Simulation summary

Compound & Space group & Method & Remark & Result \\
\hline
CuZn3InS5 & P1 & DFT-HSE06 & - & calculated least direct gap 2.18 eV \\
ordered MgGe0.5Si0.5N2 & Pmn2_1 & DFT-HSE06 & - & formation energy -0.9 eV per atom \\
Zn3MnS4 & P3m1 & DFT-r2SCAN & - & bulk modulus 73 GPa \\
PaCF & R-3m & DFT-r2SCAN & - & density 9.84 g/cm³; energy above competing phases -11 meV/atom; cohesive energy 6.98 eV/atom \\
magnesium aluminium oxide spinel & - & G0W0 from r²SCAN & - & calculated excess of the least direct gap over the band gap by G0W0, before the exciton 0.00 eV \\
Ti5P3 & P6_3/mcm & DFT-r2SCAN & the magnetic order is undecided & largest atomic moment 0.23 μB; magnetisation 0.10 T; size of the spin polarisation at Fermi level 22 %; lead of parallel spins over the best other order 1 meV per magnetic atom \\
Ti3SnC & Cmcm & DFT-r2SCAN & - & density 5.91 g/cm³; energy above competing phases -28 meV/atom; cohesive energy 5.69 eV/atom; states at Fermi level 0.54 per eV per atom \\
Heusler Pd2HfAl & - & DFT-r2SCAN & - & formation energy -0.8 eV per atom \\